Crystal  Symmetry  Case  Functional  Remark  Result
Zr2NbAu  P4/mmm  -  DFT (LDA)  doubtful: it includes the strain energy of another functional's geometry  formation energy -0.30 eV/atom
IBr₃  P1̄  at 3 GPa  PET-OMAD-S+D3(BJ) (machine-learned potential)  -  atomic volume 27.3 Å³ per atom
InPd₃  Pm3̄m  -1% uniaxial strain along [001]  TPSS  -  atomic volume 16.0 Å³ per atom
ordered In₀.₂₅Ga₀.₅Al₀.₂₅As  Cm  -  DD-r²SCANH  -  computed lowest direct bandgap 1.406 eV
K₃H₂Br  P3̄m1  -  DFT (LDA)  -  atomic volume 24.7 Å³ per atom
rutile SnO2  P42/mnm  -3% biaxial strain in the (110) plane, other dimensions held  DFT (r2SCAN)  -  total energy per atom referenced to zero strain 44.96 meV/atom; average of the two in-plane principal stresses (tension taken as positive) -20.71 GPa
Ag₂SbAlTe₄  I4̄  -  DFT (PBEsol)  -  formation energy -0.08 eV/atom
Zr₆CN₅  P4/mmm  -  DFT (PBEsol)  without LO-TO splitting  highest phonon wavenumber at q = 0 (without LO–TO splitting) 567 cm-1
ordered TlAuSe₁.₅S₀.₅  Amm2  +2.4% uniaxial strain along [010]  DFT (r2SCAN)  -  unit-cell edge length a 3.615 Å; b 11.17 Å; c lattice constant 10.88 Å; calculated density 8.103 g/cm^3; average nearest-neighbour interatomic distance 2.692 Å; shortest S nearest-neighbour distance 2.392 Å
Au₅Sc  P4/mmm  -  hybrid DFT (HSE06)  -  atomic volume 18.1 Å³ per atom
In3AlP3Sb  R3m  -  SG4  -  formation energy -0.14 eV/atom
RbMg4SbBi2  P4/mmm  -  DFT (r2SCAN)  -  formation energy -0.53 eV/atom
Ti2AgAl3  R-3m  -  DFT (PBEsol)  -  lowest optical phonon frequency at Γ (imaginary shown as negative) 92.38 cm-1
Ta3Cu2  I4/mmm  at 4 GPa  MACE-MPA-0 (machine-learned potential)  -  atomic volume 15.6 Å³ per atom
antiperovskite Sr3SnO  Pm-3m  -  BEEF-vdW  -  atomic volume 28.1 Å³ per atom
In3AsS3  Cm  +1.5% uniaxial strain along [001]  hybrid DFT (HSE06)  without LO-TO splitting  highest phonon wavenumber at q = 0 (without LO–TO splitting) 351 cm-1